Task: estimate the PBE0-D3(BJ)//ωB97X-D3(BJ) result for gaseous TiMeCl2⁻ (triplet, anion of: dichloro(methyl)titanium) (remark: the singlet is spin-contaminated, so the true gap is probably about twice this).
Answer: electronic energy of the singlet state with respect to the triplet state 0.27 eV

Q: What does r2SCAN-D4//ωB97X-D3(BJ) give for gaseous GaO⁺ (triplet, cation of: gallium monoxide) (remark: the singlet is spin-contaminated, so the true gap is probably about twice this)?
A: The electronic energy of the singlet state with respect to the triplet state is 0.28 eV.

Q: What does B2GP-PLYP-D3(BJ)//ωB97X-D3(BJ) give for gaseous NbOBr2⁻ (triplet, anion of: dibromooxoniobium) (remark: the singlet is spin-contaminated, so the true gap may differ much)?
A: The electronic energy of the singlet state with respect to the triplet state is 0.17 eV.

Task: estimate the B2GP-PLYP-D3(BJ)//ωB97X-D3(BJ) result for gaseous P(OMe) (name: methoxophosphorus) (remark: the singlet is spin-contaminated, so the true gap is probably about twice this).
Answer: electronic energy of the singlet state with respect to the triplet state 0.29 eV

Q: What does r2SCAN-D4//ωB97X-D3(BJ) give for gaseous Cu(OH)(dmap)⁺ (triplet, cation of: (1-dimethylamino-2-propoxo)(hydroxo)copper) (remark: the singlet is spin-contaminated, so the true gap is probably about twice this; a ground state's spin is unsure; the ion is at best metastable)?
A: The electronic energy of the singlet state with respect to the triplet state is 0.09 eV.

Q: What does ωB97M-V//ωB97X-D3(BJ) give for gaseous Nb(NtBu)H (name: (tert-butylimido)hydridoniobium) (remark: the singlet is spin-contaminated, so the true gap is probably about twice this)?
A: The electronic energy of the singlet state with respect to the triplet state is 0.27 eV.

Q: What does B2GP-PLYP-D3(BJ)//ωB97X-D3(BJ) give for gaseous IrOBr4⁻ (triplet, anion of: tetrabromooxoiridium) (remark: the singlet is spin-contaminated, so the true gap is probably about twice this)?
A: The electronic energy of the singlet state with respect to the triplet state is 0.23 eV.

Q: What does r2SCAN-D4//ωB97X-D3(BJ) give for gaseous As(NMe2) (name: (dimethylamido)arsenic) (remark: the singlet is spin-contaminated, so the true gap may differ much; a ground state's spin is unsure)?
A: The electronic energy of the singlet state with respect to the triplet state is 0.06 eV.